First-principles data

Compound	Symmetry	System	Theory	Remark	Result
monoclinic ZrO2	-	tellurium replacing oxygen (Te_O), charge -1, spin 1/2, on the O site with 3 Zr at a mean 2.09 Å, about C1 symmetry, nucleus: Zr with 7 O at 2.06 to 2.26 Å, 3.22 Å from the atom with the most spin	r²SCAN on HSE06 geometries	-	N↑ − N↓ in the atom's Voronoi cell 0.050 electrons
TiSi2	Cmcm, #63	tungsten replacing titanium (W_Ti), chemical potentials bounded by the elemental phases or spontaneous vacancy formation, competing compounds not considered	optB86b-vdW on r²SCAN geometries	not checked against measurements	W impurity formation energy in the Ti-rich limit, referenced to bulk W 1.85 eV; W impurity formation energy in the Si-rich limit, referenced to bulk W 0.16 eV
reaction Co(iPr-dad)2* → Co(iPr-dad)* + iPr-dad* on Si-terminated CoSi2(111) precovered with 16.1 Si per nm²	-	1.49 nm² cell, iPr-dad: 1,4-diisopropyl-1,4-diazabutadiene	harmonic transition-state theory on rev-vdW-DF2	this method missed its lab check on clean surfaces' barriers; the surface itself rearranges; only an estimate, as no saddle converged; may be too fast, as any rise to the separated fragments isn't counted	log10(k_f/s⁻¹) at 200 °C -4.6; log10(k_f/s⁻¹) at 300 °C -1.6; log10(k_f/s⁻¹) at 400 °C 0.5; base-10 logarithm of the reactive sticking coefficient at 300 °C -8.8
diffusion of Cr along the (10-12)[1-210] symmetric tilt GB in hcp Ru	-	-	r²SCAN	this method missed its lab check	Cr–V pair migration energy along [1-210] (Ru sites) 2.38 eV; Cr–V pair migration energy along [10-1-1] (Ru sites) 2.55 eV; Cr interstitial(cy) migration barrier along [1-210] 0.62 eV